{"compound": "ordered ZnS0.125Se0.875", "space_group": "P3m1, #156", "system": "neutral Se vacancy (V_Se) (site 1 of 7), 48-atom cell, from the pure elements", "method": "HSE06", "remark": "doubtful: it includes the strain energy of another functional's geometry", "formation energy [eV]": 3.8}
{"compound": "SrLaAgSe3", "space_group": "P21/m", "system": "(100) surface, 22.9 Å film", "method": "PBEsol", "electron affinity [eV]": 4.1}
{"compound": "SbAsN2O2", "space_group": "P1, #1", "method": "MACE-MPA-0 (machine-learned potential)", "elastic Debye temperature [K]": 205.1}
{"compound": "Fe3Pt2Pd", "space_group": "P4/mmm, #123", "system": "(110) slab, 7.6 Å film", "method": "r2SCAN", "density of states within about 0.2 eV of the Fermi level [states/eV per atom]": 0.815, "spin polarisation near the Fermi level [%]": -61.47, "largest spin moment on one atom [μB]": 3.338}
{"compound": "Ca3ZnAl3Ge2", "space_group": "P-62m, #189", "system": "(10-10) slab, 12.1 Å film", "method": "r2SCAN+SOC", "density of states within about 0.2 eV of the Fermi level [states/eV per atom]": 0.236}
{"compound": "Rb2MgFeH6", "space_group": "P-3m1, #164", "system": "neutral H vacancy (V_H), 60-atom cell, from the pure elements", "method": "PBEsol", "formation energy [eV]": 1.6}
{"compound": "4H-germanium carbide", "system": "neutral Ge vacancy (V_Ge) (site 1 of 2), 32-atom cell", "method": "r2SCAN", "net spin moment of the cell [μB]": 0.000, "largest spin moment on one atom [μB]": 0.436}
{"compound": "zirconium(IV) silicate (ZrSiO4)", "space_group": "I41/amd, #141", "experiment": "band gap = 6.5 eV (body-centred tetragonal, approximate)", "method": "DD-r2SCANH", "calculated widest gap near the Fermi level [eV]": 7.707, "calculated gap between filled and empty levels [eV]": 7.707}